Calculated properties

HSE06-D3(BJ)//r2SCAN+rVV10 with a CCSD(T) cluster correction predicts that the etch step (*O)2Si(CH3)2 + HF(g) → (*O)2SiF(CH3) + CH4(g) (HF replacing CH3) on amorphous SiO2 surface bearing 4.1 Si-CH3 groups per square nanometer (at the Si atom initially bonded to two O (1.64, 1.65 Å) and two C (1.84, 1.85 Å), 1.84 Å bond cleaved, 1.45 nm² surface cell) (remark: r2SCAN+rVV10 missed its lab check on barriers; may include the release of crowding strain; one patch of a glass that a learned potential made; one site of one small amorphous model) has an activation barrier (from the adsorbed state) of 2.08 eV, a transition-state energy (relative to the separated reactants) of 1.74 eV and a reverse barrier (from the adsorbed products) of 4.10 eV. rev-vdW-DF2//r2SCAN+rVV10 gives the etch step (*Si)GeH2Cl + HF(g) + H2O(g) → *SiH + GeH2ClF(g) + H2O(g) (HF breaking the last Ge-Si back bond, with H2O as the proton's relay) on H-terminated Si(111) with one H per top-layer Si atom (1.15 nm^2 surface supercell) (remark: r2SCAN+rVV10 missed its lab check on barriers) an activation barrier (from the adsorbed state) of 1.83 eV, a transition-state energy (relative to the separated reactants) of 1.07 eV and a reverse barrier (from the adsorbed products) of 1.54 eV.